Calculated properties

1. Ti2Ni2Al (P42/mnm): DFT-r2SCAN resistivity times mean free path along worst axis 28.5 ×10⁻¹⁶ Ω m²
2. CoPtGe$_{2}$ (Pmc2$_{1}$): DFT-r2SCAN resistivity times mean free path along worst axis 52.7 ×10⁻¹⁶ Ω m²
3. Ca$_{4}$Ag$_{3}$In (R$\bar{3}$m): DFT-r2SCAN resistivity times mean free path along worst axis 24.8 ×10⁻¹⁶ Ω m²
4. YCo$_{3}$ (R$\bar{3}$m): DFT-r2SCAN resistivity times mean free path along worst axis 17.7 ×10⁻¹⁶ Ω m², spin polarisation of current 55 %
5. IrPdGe$_{2}$ (Pmn2$_{1}$): DFT-r2SCAN resistivity times mean free path along worst axis 60.8 ×10⁻¹⁶ Ω m²
6. Ni8CuB2 (C2/m): DFT-r2SCAN resistivity times mean free path along worst axis 12.5 ×10⁻¹⁶ Ω m², spin polarisation of current 25 %
7. Mn$_{3}$Rh$_{3}$Pt$_{2}$ (Cmmm): DFT-r2SCAN resistivity times mean free path along worst axis 16.7 ×10⁻¹⁶ Ω m²
8. CaMg$_{6}$Al (Amm2): DFT-r2SCAN resistivity times mean free path along worst axis 17.6 ×10⁻¹⁶ Ω m²
9. BaAu$_{2}$ZnSn (I$\bar{4}$m2): DFT-r2SCAN resistivity times mean free path along worst axis 31.9 ×10⁻¹⁶ Ω m²
10. Y$_{8}$Ni$_{2}$Pd (C2/m): DFT-r2SCAN resistivity times mean free path along worst axis 31.9 ×10⁻¹⁶ Ω m², spin polarisation of current 15 %
11. EuAu (Pnma): DFT-r2SCAN resistivity times mean free path along worst axis 24.8 ×10⁻¹⁶ Ω m², spin polarisation of current -17 %
12. Ti$_{2}$CO (I4$_{1}$/amd): DFT-r2SCAN resistivity times mean free path along worst axis 37.9 ×10⁻¹⁶ Ω m²
13. Nb$_{5}$Al$_{2}$Sb (I4/mcm): DFT-r2SCAN resistivity times mean free path along worst axis 32.4 ×10⁻¹⁶ Ω m²
14. V$_{2}$FeNi$_{5}$ (Pbam): DFT-r2SCAN resistivity times mean free path along worst axis 24.2 ×10⁻¹⁶ Ω m², spin polarisation of current -5 %
15. Ti$_{4}$CoSn (P4/mcc): DFT-r2SCAN resistivity times mean free path along worst axis 23.2 ×10⁻¹⁶ Ω m²
16. Pd13Sb2 (P-1): DFT-r2SCAN resistivity times mean free path along worst axis 17.2 ×10⁻¹⁶ Ω m²
17. Ag3AuZn4 (I4/mmm): DFT-r2SCAN resistivity times mean free path along worst axis 9.62 ×10⁻¹⁶ Ω m²
18. Co2Pt (Cmcm): DFT-r2SCAN resistivity times mean free path along worst axis 12.8 ×10⁻¹⁶ Ω m², spin polarisation of current 67 %
19. Au$_{3}$O$_{4}$ (P2$_{1}$/c): DFT-r2SCAN resistivity times mean free path along worst axis 47.0 ×10⁻¹⁶ Ω m², spin polarisation of current -1 %
20. Y$_{4}$SeS$_{3}$ (P6$_{3}$/mmc): DFT-r2SCAN resistivity times mean free path along worst axis 58.4 ×10⁻¹⁶ Ω m²
21. Fe$_{6}$CoRu (R$\bar{3}$m): DFT-r2SCAN resistivity times mean free path along worst axis 19.1 ×10⁻¹⁶ Ω m², spin polarisation of current -46 %
22. Ra$_{3}$Ni$_{2}$H$_{12}$ (P$\bar{3}$m1): DFT-r2SCAN resistivity times mean free path along worst axis 675 ×10⁻¹⁶ Ω m²
23. Ti$_{3}$NiRh$_{2}$GaAl$_{2}$ (Amm2): DFT-r2SCAN resistivity times mean free path along worst axis 227 ×10⁻¹⁶ Ω m²
24. Fe$_{2}$Ge$_{3}$ (R$\bar{3}$c): DFT-r2SCAN resistivity times mean free path along worst axis 70.4 ×10⁻¹⁶ Ω m²
25. Mg3Rh2Pt (P-3m1): DFT-r2SCAN resistivity times mean free path along worst axis 12.0 ×10⁻¹⁶ Ω m²
26. MgPd5Al2 (Pbam): DFT-r2SCAN resistivity times mean free path along worst axis 26.6 ×10⁻¹⁶ Ω m²
27. Ba$_{2}$In$_{15}$Sn$_{2}$ (R$\bar{3}$m): DFT-r2SCAN resistivity times mean free path along worst axis 22.8 ×10⁻¹⁶ Ω m²
28. La$_{2}$Ni$_{2}$In (Cmmm): DFT-r2SCAN resistivity times mean free path along worst axis 29.5 ×10⁻¹⁶ Ω m²
29. Hf$_{2}$CuSb$_{3}$ (P$\bar{4}$m2): DFT-r2SCAN resistivity times mean free path along worst axis 38.1 ×10⁻¹⁶ Ω m²
30. V7Os (I4/mmm): DFT-r2SCAN resistivity times mean free path along worst axis 13.2 ×10⁻¹⁶ Ω m²
31. BiSb2Se4 (Cmcm): r2SCAN+rVV10 resistivity times mean free path along worst axis 32.0 ×10⁻¹⁶ Ω m²
32. Ni5Cu (Cmmm): DFT-r2SCAN resistivity times mean free path along worst axis 7.66 ×10⁻¹⁶ Ω m², spin polarisation of current 59 %